Calculated properties

Within r2SCAN+rVV10, Ag2MgSiTe4 (space group I-42m) is found to have a κ_L along the highest-κ direction at 300 K (r2SCAN, BTE) of 1.11 W m⁻¹ K⁻¹. Within r²SCAN, MgSr₂Na₄Si₂N₆ (space group C2/m, No. 12) is found to have a net magnetic moment μ of 0.0 Bohr magnetons per atom. Within r²SCAN, the (112) surface of BaMg5Au3 (space group Cmcm) is found to have a surface formation energy of 0.8 J/m^2. Within PBEsol, with the gap widened to HSE06's, α-arsenic(II) sulfide is found to have an ε_∞ (scissor-corrected to the HSE06 gap) of 6.1 and a static dielectric constant ε_0 with a scissor correction to the HSE06 gap of 7.2.